Simulation summary

PdPtB (space group Pmn21) / r2SCAN / EFG Vzz (Pt): 13.6 ×10²¹ V/m² / electric field gradient asymmetry η at the platinum nucleus: 0.90
tetragonal CaIr2Ta2 (space group I4/mmm) / r2SCAN / EFG Vzz (Ir): -25.5 ×10²¹ V/m² / electric field gradient asymmetry η at the iridium nucleus: 0.00 / modulus of the iridium nuclear quadrupole coupling e²Qq/h: 504 MHz / position of the highest-frequency peak in the iridium NQR spectrum: 252 MHz
rhombohedral CaLa2Y (space group R-3m) / r2SCAN / EFG Vzz (Ca): -0.92 ×10²¹ V/m² / electric field gradient asymmetry η at the calcium nucleus: 0.38 / modulus of the calcium nuclear quadrupole coupling e²Qq/h: 0.906 MHz / position of the highest-frequency peak in the calcium NQR spectrum: 0.191 MHz / EFG Vzz (La): -2.20 ×10²¹ V/m² / electric field gradient asymmetry η at the lanthanum nucleus: 0.01
monoclinic AsAuSb2 (space group Cm) / r2SCAN / EFG Vzz (Au): 9.98 ×10²¹ V/m² / electric field gradient asymmetry η at the gold nucleus: 0.93 / modulus of the gold nuclear quadrupole coupling e²Qq/h: 132 MHz / position of the highest-frequency peak in the gold NQR spectrum: 74.8 MHz